{"compound": "regular Si-Si bond plus added fluorine in the near-interface region of SiO2-covered Si(001) (model 3)", "system": "1.6 Å deep in Si, measured from interface 1", "method": "HISS", "remark": "one site in one model; shallow levels aren't counted; the passivant doesn't stay bonded at the defect; the defect moves or rebonds away from this site", "stable charge state q for EF = EV (Si) [e]": 1, "stable charge state at the Si CBM [e]": -1}